SevenNet-l3i5 (machine-learned potential) predicts that hexagonal Mg₁₄AlSb (space group P6̄m2) (-2.4% biaxial strain in the (10-10) plane) has a strain energy of 3.448 meV atom⁻¹ and a mean biaxial stress (tension positive) of -1.048 GPa.

PET-MAD-S 1.6 (machine-learned potential) gives rhombohedral Zr₅Al₂C₃ (space group R3̄m) (-0.5% biaxial strain in the (0001) plane) a strain energy of 0.815 meV atom⁻¹ and a mean biaxial stress (tension positive) of -1.597 GPa.

SevenNet-0 (machine-learned potential) predicts that RuCo3Si4 (space group R3) (-1.5% uniaxial strain along [1-100]) has a strain energy of 1.542 meV atom⁻¹ and a stress along the uniaxial loading direction (positive for tension) of -2.901 GPa.

PET-OMat-S (machine-learned potential) predicts that Cr3Si (space group Pm-3n) (+2.25% shear strain between [110] and [001]) has a strain energy of 2.624 meV atom⁻¹ and a stress in shear of 3.254 GPa.

DFT-LDA predicts that orthorhombic ordered Mg₀.₂₅Cd₀.₂₅Zn₀.₅O (space group Pmm2) (-1% biaxial strain in the (100) plane) has a strain energy of 1.658 meV atom⁻¹ and a mean biaxial stress (tension positive) of -2.021 GPa.

DFT (PBE) gives monoclinic Y₂GeSiO₇ (space group Cm) (+1.5% biaxial strain in the (010) plane) a strain energy of 3.790 meV atom⁻¹ and a mean biaxial stress (tension positive) of 3.079 GPa.

DFT (PBE) gives 18R-ZnS (space group R3m) (+0.5% biaxial strain in the (0001) plane) a strain energy of 0.352 meV atom⁻¹ and a mean biaxial stress (tension positive) of 0.697 GPa.

PET-MAD-S 1.6 (machine-learned potential) gives tetragonal ZrTa₂ (space group I4/mmm) (+3% uniaxial strain along [001]) a strain energy of 1.854 meV atom⁻¹ and a stress along the uniaxial loading direction (positive for tension) of 0.835 GPa.

EAM (force field) predicts that PdAu (space group R-3m) (+1% biaxial strain in the (0001) plane) has a strain energy of 2.053 meV atom⁻¹ and a mean biaxial stress (tension positive) of 2.031 GPa.

DFT (PBE) gives orthorhombic Nb₂O₅ (space group Cmmm) (+1.6% uniaxial strain along [100], other dimensions held) a strain energy of 3.644 meV atom⁻¹ and a stress along the uniaxial loading direction (positive for tension) of 5.061 GPa.

CHGNet 0.3.0 (machine-learned potential) gives Ta4MoC5 (space group R-3m) (-1.5% biaxial strain in the (10-10) plane) a strain energy of 3.761 meV atom⁻¹ and a mean biaxial stress (tension positive) of -3.694 GPa.

DFT (PBE) predicts that Y2ScAlN4 (space group R-3m) (+1.5% biaxial strain in the (10-10) plane) has a strain energy of 5.638 meV atom⁻¹ and a mean biaxial stress (tension positive) of 4.731 GPa.

DFT (PBEsol) predicts that Cu2ZnSnS4 (space group I-4) (+0.5% uniaxial strain along [001]) has a strain energy of 0.064 meV atom⁻¹ and a stress along the uniaxial loading direction (positive for tension) of 0.262 GPa.

DFT-LDA gives trigonal In₃P₂As (space group P3m1) (+1.5% biaxial strain in the (0001) plane) a strain energy of 4.807 meV atom⁻¹ and a mean biaxial stress (tension positive) of 1.948 GPa.

SevenNet-0 (machine-learned potential) predicts that defect chalcopyrite CdAl2Se4 (space group I-4) (+0.8% biaxial strain in the (001) plane) has a strain energy of 0.398 meV atom⁻¹ and a mean biaxial stress (tension positive) of 0.286 GPa.

DFT (PBEsol) gives kesterite-type Cu₂ZnSnSe₄ (-2.25% biaxial strain in the (001) plane, other dimensions held) a strain energy of 11.74 meV atom⁻¹.